Computed values

Within r2SCAN on HSE06 geometries, a La–Cu defect pair (La_{Hf}–Cu_{i}) in m-HfO2 (charge +1, spin 1/2, about C1 symmetry, nucleus: O with 1 Cu at 1.91 Å and 3 Hf at 2.13 to 2.20 Å, 1.91 Å from the atom with the most spin) is found to have a ¹⁷O C_Q of -3.42 MHz and a net spin within the atom's Voronoi cell of 0.109 electrons.
Within r2SCAN on HSE06 geometries, a Nb–Y defect pair (Nb_{Zr}–Y_{Zr}) in baddeleyite (ZrO2) (charge -1, spin 1/2, about C1 symmetry, nucleus: O with 3 Zr at 2.16 to 2.27 Å and 1 Nb at 2.17 Å, 2.17 Å from the atom with the most spin) is found to have a ¹⁷O C_Q of -0.91 MHz and a net spin within the atom's Voronoi cell of 0.026 electrons.
Sn on Si's site next to interstitial Cu in α-quartz SiO2 (space group P3221) (charge +2, spin 1/2, about C1 symmetry, nucleus: O with 2 Si at 1.68 Å and 1 Cu at 1.91 Å, 1.91 Å from the atom with the most spin) was studied in r2SCAN on HSE06 geometries, where its ¹⁷O C_Q equals 5.25 MHz and its net spin within the atom's Voronoi cell equals 0.060 electrons.
Within DFT-HSE06, a Si–vacancy defect pair (Si_{Al}–Vac_{O}) in θ-Al2O3 (charge 0, spin 1/2, on the Al site with 4 O at a mean 1.77 Å and the O site with 3 Al at a mean 1.79 Å, about C1 symmetry, nucleus: O with 1 Si at 1.70 Å and 2 Al at 1.88 to 1.94 Å, 4.27 Å from the atom with the most spin) (remark: the sign means little, as η is near 1) is found to have a ¹⁷O C_Q of -3.30 MHz and a quadrupole asymmetry parameter of 0.96.
O on N's site next to Si on Al's site in wurtzite AlN (space group P63mc) (charge +1, spin 1/2, about Cs symmetry, nucleus: O with 3 Al at 1.82 Å, part of the defect, 2.6 Å from the atom with the most spin) was studied in r2SCAN on HSE06 geometries (remark: this charge is never the stable one), where its ¹⁷O C_Q equals 2.99 MHz and its net spin within the atom's Voronoi cell equals 0.156 electrons.